First-principles data

Q: What does hybrid DFT (HSE06) give for BeHg3S2Se2 (Fmm2) (-1% biaxial strain in the (001) plane)?
A: The maximum distance from Be to its first-shell neighbors is 2.267 Å and the out-of-plane strain ε_⊥ for the (001) orientation is 1.269 %.

Q: What does DFT (r2SCAN) give for BeZnTe2 (Pmn21, No. 31) (uniaxial strain ∥ [001]: +2.4%)?
A: The maximum distance from Be to its first-shell neighbors is 2.501 Å and the mean ε_trans is -0.727 %.

Q: What does DFT (r2SCAN) give for Be4SO3 (Amm2, No. 38)?
A: The maximum distance from Be to its first-shell neighbors is 1.794 Å.